First-principles data

* Ba₃VMnO₈ (R3m, rhombohedral), at the lattice parameters of Sr₃VMnO₈: LDA+U magnetic moment 0.2 μB per atom
* TiWO5 (Pm): r2SCAN calculated smallest direct gap 1.889 eV
* Zr₄FeP (P4/mcc, tetragonal): PBE calculated gap between filled and empty bands at the mesh's k-points, which can be wider than the band gap (0 if under 0.1 eV) 0.00 eV
* Hf₂GaAl (Cmmm, orthorhombic), +2% biaxial strain in (010), no Poisson relaxation: LDA (remark: doubtful) mean Fermi velocity 4.396 10⁵ m/s